DFT results

* AlV6N7 (R-3m): DFT (r2SCAN) bulk modulus 341 GPa
* In3C2F (No. 1): DFT (r2SCAN) density 5.59 g/cm³, cohesive energy 4.49 eV/atom, states at Fermi level 0.17 per eV per atom
* Nd2Zr3N3 (P4/nmm): DFT (r2SCAN) (remark: 4f moments left out) net magnetic moment 0.00 μB/atom
* rutile MgF2: r2SCAN+U formation energy -3.85 eV/atom; vs expt.: formation enthalpy = -1124.2 kJ/mol (sellaite, 298 K)
* CuTaF8 (copper tantalum fluoride) (No. 63): r2SCAN+rVV10 (remark: the magnetic order is undecided) largest atomic moment 1.21 μB, magnetisation 0.17 T, lead of parallel spins over the best other order 0.0 meV per magnetic atom
* Ti3Te7 (titanium telluride) (No. 166): r2SCAN+rVV10 volume 28.0 Å³/atom
* Zr2Nb4Mn12Ga9C9 (C2/m): DFT (PBEsol) bulk modulus 183 GPa
* intermetallic Co4Rh5Be3 (No. 123): DFT (r2SCAN) formation energy -0.31 eV/atom
* Mn3Co6Ge2P (No. 164): DFT (r2SCAN) bulk modulus 218 GPa
* VMoC (vanadium molybdenum carbide) (No. 29): DFT (r2SCAN) volume 11.6 Å³/atom
* MnCo2P (Fm-3m): DFT (r2SCAN) largest atomic moment 3.35 μB, magnetisation 1.61 T, size of the spin polarisation at Fermi level 100 %, lead of parallel spins over the best other order 242 meV per magnetic atom
* GaGe2Te (No. 164): DFT (r2SCAN) shear modulus 20 GPa, Young's modulus 48 GPa
* NiTcO3 (nickel technetium oxide) (No. 148): r2SCAN+U bulk modulus 191 GPa
* CuZr2O5 (copper zirconium oxide) (No. 9): DFT (r2SCAN) net magnetic moment 0.00 μB/atom
* CoMnO2 (cobalt manganese oxide) (No. 31): DFT (r2SCAN) shear modulus 22 GPa, Young's modulus 62 GPa
* AuCr2SbO4 (No. 143): r2SCAN+U+rVV10 density 7.28 g/cm³, energy above competing phases 80 meV/atom, states at Fermi level 0.06 per eV per atom
* intermetallic ScW (No. 123): DFT (r2SCAN) volume 18.9 Å³/atom
* intermetallic FeIr3 (No. 221): DFT (r2SCAN) formation energy -0.08 eV/atom
* τ-Ni23B6, double counting: fixed, bands: pbesol, kelvin: 600: PBEsol+DMFT at 600 K with a fixed double counting, paramagnetic paramagnet's gap by DMFT 0.0 eV, mass enhancement by DMFT 1.67, electronic heat capacity coefficient γ by DMFT, per formula unit 100.6 mJ/(mol K²), paramagnet's largest lasting local moment along one axis by DMFT 0.38 μB, largest instantaneous local moment along one axis by DMFT 1.06 μB
* FeIn2GaO6 (iron indium gallium oxide) (No. 51): r2SCAN+U+rVV10 density 6.47 g/cm³, energy above competing phases 8 meV/atom
* Ba2Mn2O5 (barium manganese oxide) (No. 40), (110) facet: DFT (r2SCAN) (remark: may be polar) surface energy 1.02 J/m2
* arsenolite (As4O6) (Fd-3m), (551) surface: DFT (r2SCAN) surface energy 0.06 J/m2
* Cr3TeSe2 (No. 166), (10-11) facet: r2SCAN+rVV10 surface energy 0.72 J/m2
* Ba2Sr2MnFeTaWO12 (No. 146), (10-17) facet: DFT (r2SCAN) surface energy 1.10 J/m2
* Cu3NbTe4 (copper niobium telluride) (No. 156): r2SCAN+rVV10 mass that the first step takes up as O2 5.0 %
* SiNF (No. 29): diffusion Monte Carlo on cohesion (with LDA's fixed nodes) cohesive energy by diffusion Monte Carlo 5.73 eV per atom
* MgCrSi (magnesium chromium silicide) (No. 129): DFT (PBEsol) shear modulus 53 GPa, Young's modulus 134 GPa
* SrTiSi4N7 (No. 186): DFT (r2SCAN) shear modulus 117 GPa, Young's modulus 295 GPa
* SrPtAs2O5 (Cm): DFT (r2SCAN) formation energy -1.68 eV/atom
* Ga3AlN4 (Pmn21): an optimally tuned hybrid (PBE-based, with a spin-orbit correction) computed excess of the least direct gap over the band gap, by the optimally tuned hybrid 0.00 eV
* RhSbSe (No. 198): G₀W₀@r2SCAN (with r2SCAN's spin-orbit coupling added) computed least direct gap by G0W0 with spin-orbit coupling 1.58 eV, computed excess of the least direct gap over the band gap by G0W0 with spin-orbit coupling 0.29 eV
* rhombohedral silver fulminate (AgCNO): r2SCAN+rVV10 net magnetic moment 0.00 μB/atom